Simulation summary

Formula & Symmetry & Case & Method & Remark & Result & measured \\
\hline
SiMe3Cl adsorbed on fluorinated bixbyite Y2O3(111), with 9.3 F per nm² & - & coverage 0.52 per nm², intact & r2SCAN+rVV10 & one of several forms of this termination; at best metastable, as a reacted form is lower in r2SCAN+rVV10 & total Bader charge summed over the adsorbate atoms, net of nuclear charge 0.04 e; vacuum level shift upon adsorption -0.40 eV & - \\
a Si dangling bond (backed by two Si and one O) with added O near the interface of HfO2/SiO2 on Si(001) & - & 0.6 Å into the Si from interface 1, the upper (001) face of Si against SiO2 & HISS & one site in one model; shallow levels aren't counted; a lower structure may be missing; the passivant also bonds to other atoms; the defect moves or rebonds away from this site & charge state of lowest formation energy with EF at the silicon valence band edge 1 e; equilibrium charge state at EF = EC in Si -1 e & - \\
bare Cu(111) slab & - & surface Cu atom (bonded to 9 Cu, and to C of the adsorbate; level with the adsorbate-free surface's top heavy atom; one of 5 alike) beside the adsorbed product of the step CCTBA → CO* + C11H10Co2O5* (CCTBA dissociates at its Co-C bond), adsorbate coverage of 1.14 per nm² & r2SCAN ΔSCF on r2SCAN+rVV10 geometries & its lab check passed, but had no case like this; the product may have lower forms & Cu 2p3/2 BE (vs. EF, one-point calibration to experiment) 933.06 eV; ΔEB(Cu 2p3/2) relative to the substrate line 0.26 eV; initial-state component of the Cu 2p3/2 binding energy shift with respect to the substrate line 0.29 eV; final-state contribution to the Cu 2p3/2 core-level shift relative to the substrate peak -0.03 eV & - \\
amorphous In-Zn oxide (In:Zn = 1:2) & - & O atom (neighbours In at 2.04 Å (which has 5 O), Zn at 2.06 Å (5 O), Zn at 2.12 Å (4 O), In at 2.13 Å (5 O)), defect-free, quenched sample 2, 1 eV broadening, energy scale calibrated to ZnO's measured peak & LAK with a full core hole on r2SCAN geometries & such values missed their lab check; a learned potential made the glass & location of the 5th of 5 maxima in the O K-edge absorption cross-section 545.7 eV & - \\
the gas-phase dissociative ionization e⁻ + NiCl2(SMe2) → NiCl2⁺ + Me2S + 2 e⁻ & - & - & CCSD(T)//ωB97X-D3(BJ) & not checked against measurements; a ground state's spin is unsure & thermochemical threshold at 0 K 12.69 eV & - \\
a-SiO2 on a-InGaZnO4 & - & O vacancy with added S (charge 0; 1.5 Å into the amorphous InGaZnO4 from the interface; nearest its centre are S at 0.0 Å, In at 2.5 Å and In at 2.5 Å) in a stack & PBEsol on HSE06 geometries & atoms' shifts narrowly missed their lab check; one small model of the interface & defect-induced initial-state O 1s core-level shift for one atom 3.2 Å from the defect center -0.11 eV; defect-induced O 1s core-level binding energy shift (initial-state approximation, single atom at 3.3 Å from the defect centre, 3rd highest in value of 3 groups there) -0.13 eV; initial-state O 1s BE shift due to the defect for the atom with the 2nd highest of 3 distinct values 3.3 Å from its center -0.06 eV; initial-state contribution to the defect-induced O 1s binding-energy shift ΔEB of an individual atom 3.3 Å from the defect center (algebraically largest of 3 distinct shifts at that distance) 0.08 eV; defect-induced initial-state O 1s core-level shift for one atom 3.4 Å from the defect center 0.02 eV; defect-induced initial-state Zn 2p core-level shift for one atom 3.5 Å from the defect center -0.01 eV & - \\
an extra Re atom in amorphous W2N & - & relaxed from the largest voids, mean over sites & r2SCAN & this method missed its lab check; a learned potential made the glass; an estimate, as the glass settled further at some sites; the glass settled further at some sites; single hops understate the barrier to diffusion & solution energy at the transition state of the lowest-barrier hop (bulk Re reference) 2.91 eV & - \\
sulfur diffusion along the CSL heterointerface of Ru(0001) and Ti-terminated TiN(111) & - & 16:13 lattice match, 13.9° rotation, strains of 0.3% and 0.3% in TiN & r2SCAN & this method missed its lab check; an idealized interface & energy difference between substitutional S and the most stable state of S there 0.00 eV; relative energy of the substitutional S–vacancy pair on Ru sites, referenced to the most stable S state there 0.78 eV; S interstitial(cy) energy relative to the S ground-state configuration there 1.24 eV & - \\
amorphous In2O3 (a-In2O3) & - & O atom (bonded to 3 In; 2.05 Å from the defect) at interstitial H (charge +1; as a hydroxyl; nearest metals In at 2.6 Å, In at 2.7 Å, In at 3.1 Å, In at 3.3 Å and In at 3.4 Å) & HSE06 on r2SCAN geometries & such values missed their lab check; a learned potential made the glass; includes a lasting rearrangement of the glass & ¹⁷O quadrupolar coupling constant C_Q 4.30 MHz & - \\
α-cristobalite SiO2(101) with 4.9 single silanols per nm² & - & reaction O-Cr(C5H5)* + H2O → O-Cr(OH)* + CpH (co-reactant's ligand exchange; following O-H* + CrCp2 → O-Cr(C5H5)* + CpH; the grafted Cr is bonded to one O and one OH of the surface), 1.63 nm² cell & transition-state theory on r2SCAN+rVV10 & this method missed its lab check on barriers; a lower path may exist; the products lie above the transition state & log10 of the rate in s⁻¹ per unoccupied site for gas-phase reactant at 1 Torr crossing the barrier at 100 °C 0.4; log10 of the rate in s⁻¹ per unoccupied site for gas-phase reactant at 1 Torr crossing the barrier at 200 °C 0.5; log10 of the rate in s⁻¹ per unoccupied site for gas-phase reactant at 1 Torr crossing the barrier at 300 °C 0.6; log10 of the rate in s⁻¹ per unoccupied site for gas-phase reactant at 1 Torr crossing the barrier at 400 °C 0.6; common logarithm of the rate constant in s⁻¹ for the adsorbed reactant to cross the barrier at 100 °C 0.7; common logarithm of the rate constant in s⁻¹ for the adsorbed reactant to cross the barrier at 200 °C 3.0 & - \\
aqueous conversion of [MoO(SO4)(OH)(H2O)3] (distorted octahedral, doublet, ligand bound by 1 sulfuryl O) to [MoO(SO4)(OH)(H2O)2] (octahedral, doublet, ligand bound by 2 sulfuryl O) & - & balanced by liquid water; ligand, in any protonation state: sulfate & ωB97M-V/SMD//B3LYP-D4 with no outer waters & not checked against measurements & ΔG° at 25 °C 3.3 kJ mol⁻¹ & - \\
Al8SbAs7 & F-43m & interstitial P, an ordered alloy & DD-RSH-CAM & a lower state may be missing; the guest may have taken a host atom's site; a charge may not be stable; a further charge may be stable; this method missed its lab check & highest stable charge state 3 e & - \\
bare RuO2(110) & - & ordered monolayer of the sulfonic acid C4H10O3S (R-SO3H → RSO3* + H*, R = butyl, H* on a surface anion) & optB88-vdW on rev-vdW-DF2 geometries & not checked against measurements; r2SCAN+rVV10's magnetism here may be an artefact; a small difference, which magnifies errors; at one density or more, not every molecule is bonded to the surface; at one density or more, without spin, though the layer may be magnetic & differential reaction energy per molecule from 3.40 to 5.10 molecules/nm² (negative = favorable) -1.0 eV & - \\
H_i migration along the (131) twin boundary of C54-phase TiSi2 & - & axes ordered a < b < c & PBEsol & not checked against measurements & energy change on moving the defect from bulk TiSi2 to the boundary (negative if energetically favourable) -0.33 eV & - \\
SiHCl3/CoSi(100) (Co/Si termination, acac precoverage 2.6 × 10¹⁴ cm⁻²) & - & 1.56 nm² cell, acac: acetylacetonate & r2SCAN+rVV10//rev-vdW-DF2 & the same calculation in rev-vdW-DF2 missed its lab check on clean surfaces; a pose with a barely broken bond is lower; an adsorbed state may be short-lived; it may split as it lands; the slab's lower magnetic state isn't used; the clean surface's cell may differ in width; it binds differently on the clean surface & adsorption energy relative to that on the clean surface (positive = destabilized) 0.71 eV & - \\
4H-silicon carbide & - & C(i)-Mg(Si) complex, quasi-cubic Si site, spin moment 1 μB in charge state -1 and 0 μB in charge state -2 & HSE06 & such values missed their lab check & emission linewidth at 0 K for hole capture by the -2 charge state 0.46 eV & - \\
initially bare amorphous InGaZnO4, then modified (O replaced by 2 F: 0.9 per nm²) & - & recoil ejection of GaF from the surface, kick along the outward normal to the group GaF as a whole with ligands that it shared with its neighbours, which has 3 Ga-O, 1 Ga-F and 1 F-In bonds to the surface and whose Ga lies 1.48 Å below the highest atom, 1.16 nm² cell at 0 K, one trajectory after a recoil of 17.18 eV, the departing fragment being the kicked atoms with any ligands that hung on them, less any that have broken away & r2SCAN molecular dynamics & a learned potential made the glass & height of the departing fragment above its starting position at 82.48 fs 3.52 angstrom; height of the departing fragment above its starting position at 103.62 fs 4.03 angstrom; height of the departing fragment above its starting position at 126.56 fs 4.52 angstrom; height of the departing fragment above its starting position at 158.11 fs 5.05 angstrom; height of the departing fragment above its starting position at 191.11 fs 5.53 angstrom; height of the departing fragment above its starting position at 224.11 fs 6.02 angstrom & - \\
surface reaction Al(C2H5)2* + NiCl2* ⟶ Al(C2H5)2Cl* + NiCl* on the Al-terminated Ni2Al3(10-11) slab & - & - & rev-vdW-DF2 & this method puts whole depositions too far uphill & ΔE of reaction with adsorbates at infinite separation -0.09 eV & - \\
zinc-blende GeSi & - & Ag(Ge) center, ordered model, q = -1, without phonon-carrier scattering & HSE06 (partly with r2SCAN force constants) + T-matrix and Boltzmann transport & the same calculation in r2SCAN missed its lab check on dopants that give free carriers; rough, as its electronic state depends on the k-points; the real, disordered material conducts heat much less well; the force constants are rough & n_defect for a 10% reduction in κL at room temperature 5.5e+17 cm⁻³; n_defect for a 50% reduction in κL at room temperature 1.5e+19 cm⁻³ & - \\
zinc selenide (ZnSe) & - & Ag(i) center, atoms exchanged with reservoirs of the pure elements & rev-vdW-DF2 with HSE06 band edges & a lower state may be missing; not checked against measurements & defect formation enthalpy with the Fermi energy at midgap 1.58 eV; stable charge state q at midgap EF 1 e & - \\
WNi4 & I4/m, No. 87 & - & PBEsol & - & lattice parameter along the a axis 5.6656 angstrom; c lattice constant 3.5124 angstrom & a = 5.73, c = 3.533 Å (β, D1a MoNi4-type) \\
vacant N site near the boundary between Al2SiO5 and GaN(0001) & - & 1.5 Å from the Al2SiO5/Ga-face GaN(0001) interface (interface 1), on the GaN side & r2SCAN & one site in one model; the defect moves or rebonds away from this site; includes a wider rearrangement of the stack; the same calculation in HSE06 missed its lab check & Et − Ev (+3/+1), GaN 1.80 eV & - \\
wurtzite GaN & P63mc & In on Ga's site next to Mn on Ga's site, charge +2, spin 1, about C1 symmetry, nucleus: In with 4 N at 2.08 to 2.18 Å, part of the defect, 3.25 Å from the atom with the most spin & r2SCAN on HSE06 geometries & the isotropic part lacks core polarization & Fermi contact hyperfine parameter a of ¹¹⁵In 45.1 MHz; anisotropic ¹¹⁵In hyperfine interaction constant b (A∥ = a + 2b) 3.59 MHz & - \\
amorphous In-Ga-Zn-O (In:Ga:Zn = 10:1:1) & - & O atom (of a hydroxyl; neighbours In at 2.19 Å (which has 6 O), In at 2.20 Å (4 O); H at 0.992 Å; 0.99 Å from the defect) at interstitial H (charge -1; as a hydroxyl; nearest metals In at 2.7 Å, In at 2.8 Å, In at 2.8 Å, In at 3.0 Å and In at 3.0 Å) & r2SCAN & not checked against measurements; a learned potential made the glass; metals trap two of the electrons, and in HSE06 such forms are almost never as stable as charge +1; includes a lasting rearrangement of the glass; without the cell's charged background, about 0.2 eV higher per unit of positive charge; with the core hole its sign may differ & O 1s XPS binding energy shift (initial-state approximation) referenced to the mean of all O sites in the defect-free film -0.07 eV; initial-state O 1s core-level binding energy shift relative to the same atom in the defect-free structure -0.72 eV & - \\